Calculated properties

[r2SCAN+rVV10] α-cristobalite SiO2(101) surface with 4.9 single silanol groups per nm², loss peak (mostly the O-H stretch of OH bonded to Hf; the lower in wavenumber of 2 such) in the infrared difference spectrum (after less before, reacting groups only, field normal to the surface, 20 cm-1 line width) of the step O-HfCl(OH)2* + H2O → O-Hf(OH)3* + HCl (earlier: HfCl4 binds at O-H and loses Cl as HCl, then H2O replaces the grafted group's Cl with OH, releasing HCl (twice)), computational cell 1.6 nm² in area (remark: such values missed their lab check in r2SCAN+rVV10; the product may have lower forms): harm. freq. = 3798 cm-1